DFT results

Crystal; Space group; Method; Density of states within about 0.4 eV of the Fermi energy [states/eV per atom]; Highest phonon frequency at q = 0 for the cell used in the calculation [cm^-1]
TaCu3; P4/mmm; hybrid DFT (HSE06); 0.847; 161.6